Simulation summary

compound  space group  theory  remark  result  observed
2H-germanium  -  DFT (r2SCAN)  -  Hill shear modulus 54.64 GPa; aggregate Young's modulus Y (VRH) 130.6 GPa; elastic constant C11 152.9 GPa; elastic constant C12 37.78 GPa; elastic constant C13 21.83 GPa; elastic constant C33 173.6 GPa  Ge (Fd-3m): shear modulus = 53 GPa; Ge (diamond, Fd-3m): Young's modulus = 137.1 GPa (single crystal, in the (111) plane)
Ag5Au  Pmmm  DFT (r2SCAN)  doubtful: the k-mesh, or the interpolation on it, may be too coarse  lattice parameter a 2.897 Å; lattice parameter b 4.136 Å; c 8.665 Å  -